Calculated properties

compound & space group & case & theory & remark & result \\
\hline
K2PtSe2 & Immm & +2.25% shear strain between [100] and [010] & DFT-r2SCAN & without LO-TO splitting & highest zone-center phonon frequency 216 cm⁻¹ \\
Ru₂Ge₃ & P4̄c2, tetragonal & (001) in-plane biaxial strain of -1.5% & DFT-PBEsol & - & energy relative to the unstrained cell 7.386 meV/atom; mean in-plane stress, positive in tension -5.322 GPa \\